First-principles data

ScSeS (space group P-1), (100)-oriented surface, t_film = 14.9 Å by GGA-PBEsol → specific surface energy 0.67 J/m²
Sr3Ga3N5 (space group P-1), V_Sr× defect (site 3 of 3), supercell size: 44 atoms by r2SCAN+D3(BJ) (remark: doubtful) → theoretical maximum gap around the Fermi energy 1.525 eV
Hg2Zn3Te5 (space group Cm), (010)-oriented surface, t_film = 6.6 Å by HSE06 hybrid DFT → conduction band minimum below the vacuum level 3.57 eV
Pb3O4 (space group P4_2/mbc), Ge_Pb defect (6-fold site), site fraction 1/12 by r2SCAN meta-GGA → substitution energy E_sub -2.10 eV
Gd2Au2Sn (space group P4/mbm) by HSE03 → theoretical band-gap energy 0.00 eV
InGa7Sb8 (space group Pmm2), V_Sb× defect (site 2 of 6), 32-atom cell, chemical potentials of the pure elements by optB88-vdW (remark: doubtful: it includes the strain energy of another functional's geometry) → E_form 1.55 eV
Zr3Ni4Si2 (space group P31m), Ni_Zr× defect, supercell size: 27 atoms by GGA-PBEsol → DOS within ~0.4 eV of E_F 0.767 states/eV per atom
NbMoSe4, V_Mo× defect in a sheet, supercell size: 36 atoms by HSE06 hybrid DFT → DOS within ~0.4 eV of E_F 0.314 states/eV per atom
AlIn2GaSe2S2 (space group Cm) by DFT-LDA (remark: doubtful: it relaxed to a cell whose proportions differ from the given one's by over 8%) → atomic volume 21.9 Å3/atom
Mg2Rh5GaB2 (space group P4/mbm), C substituting for B, 1 in 8 by r2SCAN meta-GGA → a 9.337 Å, lattice parameter c 2.903 Å, average distance from the dopant site to its 6 nearest neighbors 2.130 Å, volume change per atom -0.199 %
Co4V2Si3Ge (space group Amm2) by r2SCAN+rVV10 (remark: doubtful: it includes the strain energy of another functional's geometry) → Co2VSi2–Co2VGe2 mixing energy (I4/mmm endmembers as reference) -0.970 meV atom⁻¹
wurtzite ZnO (space group P63mc), Pt substituting for Zn, 1 in 18 by GGA-PBEsol → substitution energy E_sub 5.36 eV
Y2CuGa (space group Fm-3m) by DFT-LDA → DOS within ~0.2 eV of E_F 0.824 states/eV per atom, average band velocity magnitude at E_F 2.265 10⁵ m/s
Ba2SeH2 (space group I4/mmm) by GGA-PBEsol → elastic constant C44 15.21 GPa, Voigt-Reuss-Hill Poisson ratio ν_VRH 0.288, polycrystalline P-wave velocity 3.532 km/s, transverse sound velocity v_t of the polycrystalline aggregate 1.926 km/s, elastic Debye temperature θ_D 223.8 K
H8CdCuO4Cl4 (space group P-1) by GGA-PBEsol → largest atomic spin magnetic moment 0.581 Bohr magnetons
InGa2Y2ScN6 (space group Amm2) by PET-OMat-S (machine-learned potential) (remark: doubtful: the cell and its end members may not have kept one structure) → InGa2Sc3N6–InGa2Y3N6 mixing energy (Amm2 endmembers as reference) -4.317 meV atom⁻¹
Sc4Ag2CuAl (space group R-3m), (11-20)-oriented surface, t_film = 4.7 Å by PET-OMat-S (machine-learned potential) → specific surface energy 1.09 J/m²
La5SnGe2 (space group Fmmm), V_Sn× defect, supercell size: 32 atoms by r2SCAN+SOC → DOS within ~0.4 eV of E_F 1.075 states/eV per atom
Y2RuFeSi2 (space group P-4m2), Pb_Si defect, site fraction 1/8 by r2SCAN+SOC (remark: doubtful: it includes the strain energy of another functional's geometry) → substitution energy E_sub 1.88 eV
La2Rh3Co2B4 (space group Fmmm) by MVS → DOS within ~0.4 eV of E_F 0.399 states/eV per atom
Mg3Ag2Al7 (space group R-3m), Si_Al defect (7-fold site), site fraction 1/28 by r2SCAN+SOC (remark: doubtful: it includes the strain energy of another functional's geometry) → substitution energy E_sub 0.25 eV
kesterite-type Cu2ZnSnS4, Be_Sn defect, site fraction 1/4 by r2SCAN meta-GGA → a 5.349 Å, lattice parameter c 10.70 Å, average distance from the dopant site to its 4 nearest neighbors 2.145 Å, volume change per atom -3.494 %
ScInAlN3 (space group C2/c) by TM → average electron effective mass 0.62 mₑ
Cu2GeS3 (space group Imm2), Pb_Ge defect, site fraction 1/5 by DFT-LDA (remark: doubtful: it includes the strain energy of another functional's geometry) → substitution energy E_sub 0.81 eV